First-principles data

## amorphous InGaZnO4 of low density (4.75 g/cm³), O atom (neighbours In at 2.05 Å (which has 4 O), In at 2.10 Å (5 O), In at 2.14 Å (3 O); 2.82 Å from the defect) at an O vacancy holding one H (charge 0; as H on metal; the missing O was bonded to 2 In and 1 Ga; nearest metals Ga at 1.8 Å, In at 2.3 Å, Zn at 2.9 Å, In at 3.0 Å and Ga at 3.1 Å)
LAK on r²SCAN geometries results
remark: not checked against measurements; a learned potential made the glass; this form is never the stable one in HSE06
isotropic ¹⁷O hyperfine coupling: -109 MHz
principal ¹⁷O hyperfine value (smallest in size): -96.0 MHz
principal ¹⁷O hyperfine value (middle in size): -97.0 MHz
principal ¹⁷O hyperfine value (largest in size): -134 MHz